Computed values

| formula | space group | case | functional | remark | result |
|---|---|---|---|---|---|
| orthorhombic Al$_5$Ta | Amm2 | - | PBEsol | - | density of states N(E) averaged over approximately E$_F$ ± 0.2 eV 0.366 states/eV per atom; direction-averaged Drude plasma frequency 5.388 eV; (ρλ)_avg over directions 12.74 10⁻¹⁶ Ω m² |
| trigonal Zn$_2$SrF$_6$ | P$\bar{3}$1m | uniaxial strain ∥ [1$\bar{1}$00]: +1% | PBEsol | - | total energy per atom referenced to zero strain 0.255 meV atom⁻¹; uniaxial stress σ (positive in tension) 0.581 GPa |
| tetragonal Ga$_4$InIrY | P4/mmm | - | HSE06 | doubtful: differences from other cells or methods may come from unequal k-meshes, smearings or other settings | density of states N(E) averaged over approximately E$_F$ ± 0.2 eV 0.260 states/eV per atom |
| monoclinic ZnGePSb | Cm | - | r²SCAN | - | a 7.038 angstrom; cell length b 4.065 angstrom; length of lattice vector c 7.142 angstrom; ρ$_{calc}$ 5.004 g cm⁻³; avg. NN distance r$_{NN}$ 2.404 angstrom; mean interatomic distance between antimony and its 4 nearest neighbouring atoms 2.690 angstrom |
| trigonal Sn$_2$Se$_3$ | P$\bar{3}$m1 | - | r2SCAN+rVV10 | - | cell volume per atom 26.2 Å^3/atom |
| TlHSe | P-1 | - | HSE06+D3 | - | a 4.143 angstrom; cell length b 4.144 angstrom; length of lattice vector c 10.53 angstrom; ρ$_{calc}$ 6.035 g cm⁻³; avg. NN distance r$_{NN}$ 2.054 angstrom; mean interatomic distance between selenium and its 9 nearest neighbouring atoms 3.260 angstrom |
| rhombohedral Zn$_3$CaSeTe$_3$ | R3m | P = 2 GPa | DD-RSH-CAM | - | theoretical E$_g$^dir 2.921 eV |
| LiIrSe2 | #164 | - | MACE-MPA-0 (machine-learned potential) | without LO-TO splitting | highest-frequency Γ mode without LO–TO splitting 217 cm^-1 |
| triclinic AsF$_4$ | P1 | - | rVV10 | - | a 4.756 angstrom; cell length b 4.787 angstrom; length of lattice vector c 6.919 angstrom; ρ$_{calc}$ 3.497 g cm⁻³; avg. NN distance r$_{NN}$ 1.771 angstrom; shortest bond length from As to its first coordination sphere 1.743 angstrom |
| HfAu2Ga | P4/mmm | - | PBEsol | - | cell volume per atom 17.6 Å^3/atom |
| tetragonal InAsO$_4$ | I$\bar{4}$ | - | SevenNet-0 (machine-learned potential) | - | elastic tensor component C$_{44}$ 8.92 GPa; polycrystalline Poisson's ratio ν (Hill average) 0.232; polycrystalline longitudinal sound velocity 2.415 km/s; aggregate shear-wave velocity V$_S$ 1.427 km/s; elastic Debye temperature θ$_D$ 173.3 K |
| monoclinic Se$_2$Cl | C2/m | - | r2SCAN+D3(BJ) | without LO-TO splitting | highest-frequency Γ mode without LO–TO splitting 273 cm^-1 |
| Nb8Hf | I4/mmm | - | r²SCAN | - | density of states N(E) averaged over approximately E$_F$ ± 0.2 eV 1.417 states/eV per atom |
| cubic Ga$_2$Si$_2$O$_7$ | Fd$\bar{3}$m | - | MACE-MPA-0 (machine-learned potential) | - | cell volume per atom 8.9 Å^3/atom |
| trigonal Zn$_2$Cd$_2$SSe$_3$ | P3m1 | - | Stillinger-Weber (force field) | without LO-TO splitting | highest-frequency Γ mode without LO–TO splitting 421 cm^-1 |
| monoclinic TlWOIBr$_3$ | Cm | - | optB86b-vdW | doubtful: it includes the strain energy of another functional's geometry | ΔH$_{mix}$ relative to WTlOBr$_4$ (C2/m) and WTlOI$_4$ (C2/m) 0.707 meV atom⁻¹ |
| monoclinic ZnBeS$_2$ | Cm | - | r²SCAN | - | hole eff. mass (directional harmonic avg.) 0.500 m_0; ω$_{max}$(Γ) of the simulation cell 562.3 cm^-1 |
| monoclinic In$_2$Te$_5$ | C2/m | under uniaxial strain of +2.25% in the [010] direction, other dimensions fixed | HSE06+D3(BJ) | - | wavenumber of the lowest-lying optical phonon at the Brillouin zone centre (negative if imaginary) -26.78 cm^-1 |
| orthorhombic InZnZr$_2$ | Pmmm | - | PBEsol | - | density of states N(E) averaged over approximately E$_F$ ± 0.2 eV 0.717 states/eV per atom; mean Fermi speed 3.716 10⁵ m/s; Hill shear modulus 45.52 GPa; Hill Young's modulus E$_H$ 119.7 GPa; direction-averaged Drude plasma frequency 4.157 eV; (ρλ)_avg over directions 13.06 10⁻¹⁶ Ω m² |
| monoclinic HgAg$_2$SiSe$_3$Te | Cm | -0.75% equibiaxial strain in (001) | r²SCAN | - | theoretical E$_g$^dir 0.378 eV |
| Mn2Co4Al3In3 | I4/mmm | - | HSE06 | doubtful | ΔH$_f$ -0.08 eV/atom |
| rhombohedral RbIBr$_2$ | R$\bar{3}$m | - | PBEsol+D4 | - | bulk modulus B 13 GPa |
| tetragonal ordered Sc$_{0.875}$Ga$_{0.125}$N | P4/mmm | - | PBEsol | - | cell volume per atom 11.0 Å^3/atom |
| monoclinic Al$_5$P$_2$SbAs$_2$ | C2 | - | r2SCAN+D4 | - | hole eff. mass (directional harmonic avg.) 0.357 m_0 |